DFT results

1. tetragonal BeNi2V (space group P4/mmm): r²SCAN crystal density 7.28 g/cm³, ΔE vs. competing phases 1 meV/atom, E_coh per atom 4.76 eV atom⁻¹, Fermi-level density of states 0.57 per eV per atom
2. monoclinic Ac2Si2Se7 (space group P21/c): r²SCAN crystal density 5.30 g/cm³, ΔE vs. competing phases 29 meV/atom, E_coh per atom 4.46 eV atom⁻¹
3. monoclinic Pd2Ni9B10 (space group C2/m): r²SCAN crystal density 7.81 g/cm³, ΔE vs. competing phases 36 meV/atom, E_coh per atom 5.55 eV atom⁻¹, Fermi-level density of states 0.29 per eV per atom
4. orthorhombic SnPtCa (space group Pnma): r²SCAN crystal density 8.75 g/cm³, ΔE vs. competing phases -81 meV/atom, E_coh per atom 4.68 eV atom⁻¹, Fermi-level density of states 0.38 per eV per atom
5. K3Mn2F7 (space group I4/mmm): r2SCAN+rVV10 crystal density 3.24 g/cm³, E_coh per atom 4.33 eV atom⁻¹
6. orthorhombic CuNaRb4O3 (space group Immm): r2SCAN+rVV10 crystal density 3.86 g/cm³, ΔE vs. competing phases 70 meV/atom, E_coh per atom 3.04 eV atom⁻¹
7. trigonal MgSrTe2 (space group P3m1): r2SCAN+rVV10 crystal density 4.23 g/cm³, E_coh per atom 3.59 eV atom⁻¹
8. orthorhombic Ag2Pd2Hf (space group Cmmm): GGA-PBEsol crystal density 12.40 g/cm³, ΔE vs. competing phases 57 meV/atom, Fermi-level density of states 0.24 per eV per atom
9. V3Co4Be7Si (space group Fm-3m): r²SCAN crystal density 5.45 g/cm³, ΔE vs. competing phases 46 meV/atom, E_coh per atom 4.57 eV atom⁻¹, Fermi-level density of states 0.43 per eV per atom
10. rhombohedral B8O (space group R3m): r²SCAN crystal density 2.55 g/cm³, ΔE vs. competing phases 26 meV/atom, E_coh per atom 6.38 eV atom⁻¹
11. tetragonal Au7Cu11Si2 (space group P4/mmm): r²SCAN crystal density 12.93 g/cm³, ΔE vs. competing phases 29 meV/atom, E_coh per atom 3.84 eV atom⁻¹, Fermi-level density of states 0.29 per eV per atom
12. rhombohedral Ni4ScAs2 (space group R-3m): r²SCAN crystal density 7.62 g/cm³, ΔE vs. competing phases 86 meV/atom, E_coh per atom 4.58 eV atom⁻¹, Fermi-level density of states 0.61 per eV per atom
13. monoclinic CdLi4Ge2Te2Se5 (space group Cc): r2SCAN+rVV10 crystal density 4.29 g/cm³, ΔE vs. competing phases 13 meV/atom, E_coh per atom 3.26 eV atom⁻¹
14. orthorhombic Th2La2CN3 (space group Pmmm): r²SCAN crystal density 8.95 g/cm³, ΔE vs. competing phases 59 meV/atom, E_coh per atom 6.52 eV atom⁻¹, Fermi-level density of states 0.22 per eV per atom
15. kyawthuite (BiSbO4): r²SCAN crystal density 8.30 g/cm³, ΔE vs. competing phases -72 meV/atom, E_coh per atom 4.18 eV atom⁻¹
16. monoclinic HfS3 (space group P21/m): r2SCAN+rVV10 crystal density 5.58 g/cm³, ΔE vs. competing phases -39 meV/atom, E_coh per atom 5.37 eV atom⁻¹ [expt.: density = 5.7 g/cm³]
17. monoclinic V5Ag8K2Rb5O20 (space group C2): r2SCAN+rVV10 crystal density 5.02 g/cm³, E_coh per atom 4.61 eV atom⁻¹
18. rhombohedral PaKAs2 (space group R-3m): r2SCAN+rVV10 crystal density 5.92 g/cm³, ΔE vs. competing phases -73 meV/atom, E_coh per atom 4.47 eV atom⁻¹
19. Rb5Ag42 (space group Cmmm): r2SCAN+rVV10 crystal density 7.06 g/cm³, ΔE vs. competing phases 35 meV/atom, E_coh per atom 2.89 eV atom⁻¹, Fermi-level density of states 0.30 per eV per atom
20. tetragonal Pd3Fe7 (space group P4/mmm): r²SCAN crystal density 8.96 g/cm³, ΔE vs. competing phases 72 meV/atom, E_coh per atom 4.51 eV atom⁻¹, Fermi-level density of states 0.72 per eV per atom
21. orthorhombic Co2GdAsN (space group Cmcm): r²SCAN crystal density 8.93 g/cm³, ΔE vs. competing phases 34 meV/atom, E_coh per atom 4.99 eV atom⁻¹, Fermi-level density of states 0.53 per eV per atom
22. Mg4VO5 (space group I4/m): r2SCAN+U crystal density 3.99 g/cm³, ΔE vs. competing phases 12 meV/atom
23. VRe4B3 (space group I4/mcm): r²SCAN crystal density 15.83 g/cm³, ΔE vs. competing phases 137 meV/atom, E_coh per atom 6.98 eV atom⁻¹, Fermi-level density of states 0.54 per eV per atom
24. monoclinic AgSbS2 (space group C2/c): r2SCAN+rVV10 crystal density 5.25 g/cm³, ΔE vs. competing phases -4 meV/atom, E_coh per atom 3.29 eV atom⁻¹ [expt.: density = 5.25 g/cm³ (miargyrite, specific gravity of mineral)]